Calculated properties

Q: What does RPBE on r2SCAN+rVV10 geometries give for single Y atom on freestanding pristine monolayer MoSe2 in the 1H phase (remark: the same calculation in r2SCAN+rVV10 missed its lab check)?
A: The binding strength at the deepest site, measured from the isolated atom (positive if bound) is 1.40 eV and the transition-state energy for penetration relative to the free atom is 0.72 eV.

Q: What does HSE06+rVV10 on r2SCAN+rVV10 geometries give for single Na atom on freestanding 1T-PtSe2 monolayer with two Se vacancies at nearest sites on opposite faces (remark: the same calculation in r2SCAN+rVV10 missed its lab check)?
A: The binding strength at the deepest site, measured from the isolated atom (positive if bound) is 2.83 eV, the transition-state energy for penetration relative to the free atom is -1.18 eV, the lowest-energy-site energy with respect to an adatom on the pristine monolayer is -1.22 eV and the energy difference between the penetration transition state and an adatom on the pristine sheet, positive if the transition state is higher is 0.43 eV.